Calculated properties

DD-RSH-CAM gives molybdenum substituting for hafnium in ferroelectric orthorhombic hafnia a shortest Mo–O bond length, q = -1 of 2.05 Å, a Mo displacement from the ideal lattice site, charge state -1 of 0.24 Å, a shortest Mo–O bond length, q = -2 of 2.08 Å, a Mo displacement from the ideal lattice site, charge state -2 of 0.44 Å, a shortest Mo–O bond length, q = -3 of 2.08 Å and a Mo displacement from the ideal lattice site, charge state -3 of 0.61 Å. r²SCAN predicts that molybdenum at an interstitial site in B-tantala (C2/c) has a shortest Mo–O bond length, q = +6 of 1.80 Å, a shortest Mo–O bond length, q = +5 of 1.80 Å, a shortest Mo–O bond length, q = +4 of 1.90 Å, a shortest Mo–O bond length, q = +3 of 2.04 Å, a shortest Mo–O bond length, q = +2 of 2.06 Å and a shortest Mo–O bond length, q = +1 of 2.05 Å. DD-RSH-CAM gives molybdenum substituting for aluminum in normal spinel magnesium aluminate a shortest Mo–O bond length, q = +3 of 1.88 Å, a Mo displacement from the ideal lattice site, charge state +3 of 0.00 Å, a shortest Mo–O bond length, q = +2 of 1.88 Å, a Mo displacement from the ideal lattice site, charge state +2 of 0.00 Å, a shortest Mo–O bond length, q = +1 of 2.00 Å and a Mo displacement from the ideal lattice site, charge state +1 of 0.00 Å. r²SCAN predicts that molybdenum substituting for tellurium in paratellurite (tellurium dioxide) has a shortest Mo–O bond length, q = +2 of 1.71 Å, a Mo displacement from the ideal lattice site, charge state +2 of 0.15 Å, a shortest Mo–O bond length, q = 0 of 1.69 Å, a Mo displacement from the ideal lattice site, charge state 0 of 0.24 Å, a shortest Mo–O bond length, q = -1 of 1.72 Å and a Mo displacement from the ideal lattice site, charge state -1 of 0.12 Å. DD-RSH-CAM gives molybdenum substituting for zirconium in rhombohedral PZT 50/50 (Pb2ZrTiO6) (R3m) a shortest Mo–O bond length, q = +2 of 1.76 Å, a Mo displacement from the ideal lattice site, charge state +2 of 0.07 Å, a shortest Mo–O bond length, q = +1 of 1.73 Å, a Mo displacement from the ideal lattice site, charge state +1 of 0.06 Å, a shortest Mo–O bond length, q = 0 of 1.89 Å and a Mo displacement from the ideal lattice site, charge state 0 of 0.10 Å. DD-RSH-CAM gives molybdenum substituting for titanium in rutile titanium dioxide (P4_2/mnm) a shortest Mo–O bond length, q = -1 of 2.07 Å and a Mo displacement from the ideal lattice site, charge state -1 of 0.00 Å. r²SCAN predicts that Mo on Zr's site in ZrO2 (Pca21) has a shortest Mo–O bond length, q = -4 of 2.10 Å and a Mo displacement from the ideal lattice site, charge state -4 of 0.72 Å.